Calculated properties

## Y6MoO12 [R-3], Hf substituting for Y, 1 in 12
WC results
remark: doubtful: it includes the strain energy of another functional's geometry
energy of substitution: -0.04 eV

## MnBiO4 [Cmmm], Cd substituting for Mn, 1 in 4
r²SCAN results
DOS near E_F (about ±0.4 eV): 0.167 states/eV per atom
DOS spin polarization near E_F: 28.06 %
net μ_spin per cell: 9.809 Bohr magnetons
max. atomic spin moment m_s: 3.264 Bohr magnetons

## Ir2CoZn (1 0 0) surface [#119], thickness t = 3.7 Å
LDA results
DOS near E_F (about ±0.2 eV): 1.077 states/eV per atom
DOS spin polarization near E_F: 6.92 %
max. atomic spin moment m_s: 1.140 Bohr magnetons

## BaLaZn4 [#191]
r²SCAN results
formation energy per atom: -0.32 eV per atom

## LiHTe (1 1 0) surface [#26], thickness t = 11.2 Å
LDA results
surface energy: 0.23 J m⁻²

## TiNbVSn [#216]
GGA-PBEsol results
stiffness matrix element C12: 130.4 GPa
stiffness matrix element C44: 61.13 GPa
max. atomic spin moment m_s: 0.819 Bohr magnetons
Poisson's ratio (Hill): 0.360
polycrystalline longitudinal elastic wave velocity v_l: 5.225 km/s
v_t (polycrystal): 2.441 km/s

## Mg2NiAg [P4/mmm], (110) surface, 10.8 Å film
LDA results
work function Φ: 4.14 eV

## YHfCu4 (1 0 1) surface [#123], thickness t = 9.3 Å
HSE12s results
computed E_g: 0.00 eV